{"formula": "a-Si₄O₅N₂", "case": "reaction Si-O + H2 → Si-H + H-O of one molecule with one Si-O bond, one representative Si–O–Si bridge (angle 139°, bond to be broken 1.65 Å), attacked Si linked to 2 O and 2 N, leaving O to 2 Si, molecule alongside but not yet reacted", "xc": "r2SCAN+rVV10", "remark": "a learned potential made the glass", "net atomic charge on the attacked Si (Bader) [e]": 3.18, "AIM charge on the departing oxygen atom [e]": -1.64, "Bader charge q of the attacking H from the incoming molecule [e]": -0.02, "Bader effective charge of the H atom that undergoes transfer [e]": 0.02}
{"formula": "clean Ir(111)", "case": "band of the C-H stretch of CH3 bonded to N (the higher in wavenumber of 2 such; 2 modes per cell) at the reacting site before the step SiMe3* → SiMe2* + Me* (earlier: SiMe3(NMe2) dissociates at its bond to NMe2), 1.0 nm² per periodic cell", "xc": "r2SCAN+rVV10", "bond length averaged over the stretching bonds [Å]": 1.096, "Cartesian harmonic force constant k coupling the two atoms along their bond [eV/Å²]": 28.9}
{"formula": "reaction RuCp2* + O* → Ru(cyclo[CCHCHCHCH])(Cp)* + OH* on Ru(10-11)", "xc": "harmonic transition-state theory on rev-vdW-DF2", "remark": "this method missed its lab check on barriers; an adsorbate's ring lies on the surface, and has nearly left its metal", "log10 of the backward rate constant in site⁻¹ s⁻¹ at 300 °C and unit coverages": -16.4}
{"formula": "amorphous Ga-Zn-O with Ga:Zn = 1:2", "case": "O atom (bonded to 1 Ga and 2 Zn; 2.81 Å from the defect) at interstitial H (charge +1; as a hydroxyl; nearest metals Ga at 2.3 Å, Zn at 2.4 Å, Ga at 2.4 Å, Ga at 2.6 Å and Zn at 2.7 Å)", "xc": "LAK on r2SCAN geometries", "remark": "such values missed their lab check; a learned potential made the glass", "C_Q(¹⁷O) [MHz]": 4.29}
{"formula": "β-Si₃N₄(10-10) with surface densities of 4.5 nm⁻² for NH₂ and 4.5 nm⁻² for NH", "case": "band of the bend of NH bonded to Hf and Si (one mode per cell) at the reacting site after the step N-H* + HfCl4 → N-HfCl3* + HCl, 1.3 nm² per periodic cell", "xc": "r2SCAN+rVV10", "remark": "the product may have lower forms", "relative weight of the specified vibration in the band [%]": 74}
{"formula": "palladium (111) surface, bare before adsorption, with 3.8 × 10¹⁴ Br atoms/cm² adsorbed", "case": "removal of one surface atom as Pd(g), 0.79 nm² slab cell", "xc": "r2SCAN+rVV10", "remark": "not checked against measurements; an upper bound; its electronic state is in doubt; r2SCAN+rVV10's magnetism here may be an artefact", "ΔE_rem (minimum over sites found, any ligands supplied by the surface) [eV]": 5.27}
{"formula": "(101)-oriented alpha-cristobalite SiO₂ with 4.9 Q3 Si-OH surface sites per nm²", "case": "band of the skeletal bend at N bonded to two C and Hf (mixed with the skeletal bend at Hf bonded to three N and two O; the 2nd highest in wavenumber of 3 such; 2 modes per cell) at the reacting site after the step O-H* + Hf(NEt2)4 → O-Hf(NEt2)3* + HNEt2, 1.6 nm² per periodic cell", "xc": "rev-vdW-DF2", "remark": "such values missed their lab check in r2SCAN+rVV10; the product may have lower forms; less sure, as it couples to atoms that were held", "harmonic band position averaged over modes with intensities as weights [cm⁻¹]": 469}
{"formula": "Bi diffusion along the coincidence interface of Cu(111) with N-terminated TiN(111)", "case": "matched at 4:3 surface cells, rotated by 30°, TiN strained by -2.4% and -2.4%", "xc": "r2SCAN meta-GGA", "remark": "this method missed its lab check; an idealized interface", "Em(Bi_Cu–V_Cu) along [-101] [eV]": 1.27, "Em(Bi_Cu–V_Cu) along [1-21] [eV]": 1.27}
{"formula": "a single Cr adatom at a close-packed step of Cu(100)", "xc": "r2SCAN+rVV10", "remark": "this method missed its lab check on barriers", "hop barrier on the terrace at the top of the step [eV]": 0.374, "Ea for hopping along the step foot [eV]": 0.246, "step-descent barrier by hopping, from the upper step edge [eV]": 0.700, "ES barrier for descent by hopping, E_saddle(step) − E_saddle(terrace) [eV]": 0.411, "step-descent barrier by exchange, from the upper step edge [eV]": 0.633, "Ehrlich-Schwoebel (ES) barrier, exchange mechanism, as descent saddle minus terrace saddle [eV]": 0.344}
{"formula": "reactant complex of the gas-phase abstraction Ru(dmbd)(CO)3 + F → Ru(CH3C(CH2)C(CH2)CH2)(CO)3 + HF", "case": "doublet; dmbd: 2,3-dimethylbutadiene", "xc": "PBE0-D3(BJ)//ωB97X-D3(BJ)", "remark": "not checked against measurements", "ΔH(298 K) relative to separated reactants [kJ mol⁻¹]": -179.3}
{"formula": "chlorinated monoclinic HfO2(-111), with 9.2 Cl per nm²", "case": "ligand transfer Cl* + SiI(CH3)3 → I* + SiCl(CH3)3, which hands I to a top Hf atom (originally bonded to 4 O and 3 Cl), 1.31 nm² cell", "xc": "HSE06-D3(BJ)//r2SCAN+rVV10", "remark": "not checked against measurements; a far lower form of the product probably exists; includes a rearrangement after desorption; includes the strain of a crowded layer", "E_des of the gaseous product [eV]": -1.40}
{"formula": "adsorbed Ta(CH₃)₃Cl₂ on Al-terminated Al₃Ta(110) carrying 7.2 pre-adsorbed Cl per nm²", "case": "slab cell with a surface area of 1.4 nm²", "xc": "rev-vdW-DF2", "remark": "the surface itself rearranges; the layer rearranges into a lower form than its reference; the layer has a lower arrangement that the search missed; may include a further rebuilding of the surface", "q_Bader(ads) [e]": -0.06, "ΔΦ (after minus before adsorption) [eV]": -0.60, "harmonic ν_max of the adsorbate [cm⁻¹]": 3022}